Calculated properties

[r²SCAN with HSE06 band edges] ordered Mg0.125Zn0.875Se (space group F-43m, #216), Au_i defect, an ordered alloy (remark: a lower state may be missing; spin-orbit coupling matters here, and is left out; less sure for a partly filled d or f shell; a charge may not be stable; the host's gap may be too narrow): (+/0) donor level above the valence band = 2.37 eV, (+/0) donor level below the conduction band = 0.12 eV, (0/-) acceptor level above the valence band = 2.41 eV, (0/-) acceptor level below the conduction band = 0.09 eV
[HSE06 hybrid DFT] 2H-tungsten(IV) sulfide, Nb_W defect (remark: may be too deep; less sure for a partly filled d or f shell; this method missed its lab check): (0/-) acceptor level above the valence band = 0.10 eV
[HSE06 hybrid DFT] wurtzite gallium mononitride (space group P6_3mc, #186), Sn_Ga-Fe_Ga associate, in its lowest form at each charge (remark: its two charges lie on unlike sites or axes; not checked against measurements): (+/0) donor level above the valence band = 2.23 eV, linear pressure coefficient of ε(+1/0) − E_VBM = 9 meV/GPa, ∂(E_CBM − ε(+1/0))/∂P = 29 meV/GPa
[r2SCAN meta-GGA] 4H-carborundum (space group P6_3mc, #186), N_i-N_C associate, on the quasi-cubic site of C, net spin 0 μB at charge +2 and 1 μB at charge +1 (remark: the pair isn't bound at some charges; this method missed its lab check): (2+/+) double donor level above the valence band = 0.08 eV, (2+/+) double donor level below the conduction band = 2.53 eV
[r²SCAN+rVV10+SOC] Nb substituting for W next to F substituting for Se in free-standing single-layer 2H-WSe2 (remark: such values missed their lab check): (0/-) acceptor level above the valence band = 1.44 eV, (0/-) acceptor level below the conduction band = -0.03 eV, vacuum-aligned ε(0/-1) = -3.65 eV
[r2SCAN meta-GGA] diamond (carbon), Sn_C-Mg_C associate, in its lowest form at each charge: (+/0) donor level above the valence band = 0.46 eV, linear pressure coefficient of ε(+1/0) − E_VBM = 1 meV/GPa, ∂(E_CBM − ε(+1/0))/∂P = 4 meV/GPa
[DD-RSH-CAM] Y3Al5O12 garnet, Re_Y defect (remark: spin-orbit coupling matters here, and is left out; less sure for a partly filled d or f shell; the carriers may be the host's own; a charge may not be stable; the host's gap may be too wide): (4+/3+) transition level above the valence band = 0.53 eV, (4+/3+) transition level below the conduction band = 7.55 eV
[r²SCAN with HSE06 band edges] GaAl3P4 (space group P-43m), Ce on Al's site, an ordered alloy (remark: less sure for a partly filled d or f shell; not checked against measurements): (+/0) donor level above the valence band = 0.65 eV, (+/0) donor level below the conduction band = 1.66 eV
[HSE06 hybrid DFT] cubic yttrium sesquioxide (space group Ia-3, #206), Co_Y defect, on the Y site with 6 O neighbours at a mean 2.28 Å, net spin 5 μB at charge +3 and 6 μB at charge +2 (remark: the same atoms are lower as another defect; may be a broken-symmetry spin state; the spin is unsure; the host itself traps this carrier about as well): (3+/2+) triple donor level above the valence band = 0.29 eV, (3+/2+) triple donor level below the conduction band = 5.37 eV
[HSE06 hybrid DFT] zinc-blende boron monophosphide (space group F-43m, #216), Au_B defect (remark: spin-orbit coupling matters here, and is left out; less sure for a partly filled d or f shell; a charge may not be stable): (2+/+) double donor level above the valence band = 0.01 eV, (2+/+) double donor level below the conduction band = 1.95 eV
[r2SCAN meta-GGA] HfZrO4 (space group Pc), La on Zr's site next to Ti on Hf's site, an ordered alloy, in its lowest form at each charge (remark: its two charges lie on unlike sites or axes; not checked against measurements): (-/2-) double acceptor level above the valence band = 3.44 eV, linear pressure coefficient of ε(-1/-2) − E_VBM = 19 meV/GPa, ∂(E_CBM − ε(-1/-2))/∂P = -6 meV/GPa
[G0W0@r²SCAN + r²SCAN+rVV10 relaxation energies] stibnite Sb2S3 (space group Pnma), interstitial N (remark: a lower state may be missing; a charge may not be stable; not converged with the cell's size; not checked against measurements): (4+/3+) transition level above the valence band = 0.38 eV
[r2SCAN meta-GGA] wurtzite aluminium nitride (space group P6_3mc, #186), Au_Al defect, net spin 2 μB at charge +2 and 3 μB at charge +1 (remark: one charge would lose its carrier to a band; this method missed its lab check): (2+/+) double donor level above the valence band = -0.30 eV, (2+/+) double donor level below the conduction band = 5.21 eV
[HSE06 hybrid DFT] ordered AlSb0.125As0.875 (space group F-43m, #216), Ti_Al defect, an ordered alloy, on the 16e site with 4 As neighbours at a mean 2.48 Å (remark: less sure for a partly filled d or f shell; this method missed its lab check): (+/0) donor level above the valence band = 0.30 eV, (+/0) donor level below the conduction band = 1.37 eV, (0/-) acceptor level above the valence band = 1.37 eV, (0/-) acceptor level below the conduction band = 0.29 eV
[HISS] zinc-blende SiGe (space group F-43m), B on Ge's site next to a vacancy of Ge, an ordered alloy, net spin 1 μB at charge 0 and 0 μB at charge -1 (remark: the same atoms are lower as another defect; the spin is unsure; this method missed its lab check): (0/-) acceptor level above the valence band = 0.73 eV, (0/-) acceptor level below the conduction band = 0.62 eV
[r²SCAN+rVV10+SOC] As substituting for Sn in free-standing monolayer 1T-SnSe2 (remark: such values missed their lab check): (+/0) donor level above the valence band = -0.06 eV, (+/0) donor level below the conduction band = 1.13 eV, vacuum-aligned ε(+1/0) = -6.35 eV, (0/-) acceptor level above the valence band = 0.63 eV, (0/-) acceptor level below the conduction band = 0.45 eV, vacuum-aligned ε(0/-1) = -5.66 eV
[DD-PBE0 on r²SCAN geometries] borosilicate glass with 4 B per 15 Si and one extra Ag atom, mean over cells' lowest sites (remark: not checked against measurements; the glass is a bond-switching model): (+/0) donor level above the valence band = 6.81 eV, (0/-) acceptor level above the valence band = 8.55 eV
[dielectric-dependent range-separated hybrid r²SCAN] an adatom of Se on free-standing monolayer 1T-ZrSe2 (remark: a charge is only barely stable; such values missed their lab check): (2+/0) transition level above the valence band = 0.12 eV, (2+/0) transition level below the conduction band = 1.70 eV, vacuum-aligned ε(+2/0) = -6.37 eV
[r²SCAN with HSE06 band edges] ordered In0.25Al0.75P (space group P-43m, #215), Ce_Al defect, an ordered alloy (remark: less sure for a partly filled d or f shell; the host's gap may be too narrow; not checked against measurements): (+/0) donor level above the valence band = 0.57 eV, (+/0) donor level below the conduction band = 1.83 eV
[r²SCAN+rVV10] Zr_B in free-standing monolayer h-BN (remark: such values missed their lab check): (+/0) donor level above the valence band = 1.55 eV, vacuum-aligned ε(+1/0) = -4.49 eV
[DD-RSH-CAM] zircon-type hafnium(IV) silicate, Co_i defect (remark: a lower state may be missing; less sure for a partly filled d or f shell; this method missed its lab check): (3+/2+) triple donor level above the valence band = 1.43 eV, (3+/2+) triple donor level below the conduction band = 7.46 eV, (2+/+) double donor level above the valence band = 5.27 eV, (2+/+) double donor level below the conduction band = 3.62 eV, (+/0) donor level above the valence band = 7.50 eV, (+/0) donor level below the conduction band = 1.39 eV
[r2SCAN meta-GGA] diamond cubic Si (space group Fd-3m), C on Si's site next to interstitial F, net spin 0 μB at charge +1 and 1 μB at charge 0 (remark: one charge is never the lowest (negative U); this method missed its lab check): (+/0) donor level above the valence band = 0.68 eV, (+/0) donor level below the conduction band = 0.09 eV
[r2SCAN meta-GGA] ZnTe (space group F-43m), vacancy of Te, net spin 1 μB at charge +1 and 0 μB at charge 0 (remark: one charge is never the lowest (negative U); this method missed its lab check): (+/0) donor level above the valence band = 0.29 eV, (+/0) donor level below the conduction band = 1.51 eV
[DD-r²SCAN] β-gallium sesquioxide, S_O-Mg_Ga associate, in its lowest form at each charge (remark: not checked against measurements): (3+/+) transition level above the valence band = 2.32 eV, linear pressure coefficient of ε(+3/+1) − E_VBM = -14 meV/GPa, ∂(E_CBM − ε(+3/+1))/∂P = 59 meV/GPa